According to HISS, an unsaturated bond on Si coordinated by three O atoms close to where nitrided SiO$_{2}$ meets the Si(110) surface (6.1 Å into the a-SiO$_{2}$ from interface 1) (remark: one site in one model; one charge is only metastable; the same calculation in HSE06 missed its lab check) has an E(0/-1) − E$_{V}$, with E$_{V}$ of Si of 2.50 eV.